First-principles data

Formula & Symmetry & System & Theory & Remark & Result \\
\hline
LiAlSi & F-43m & -2% biaxial strain in the (110) plane & PBEsol+D3(BJ) & without LO-TO splitting & highest phonon wavenumber at q = 0 (without LO–TO splitting) 421 cm⁻¹ \\
ZnCdS2 & P-4m2 & - & DFT-PBEsol & - & isotropic aggregate V$_{S}$ 2.286 km s⁻¹; θ$_{D}$ from elastic constants 273.8 K \\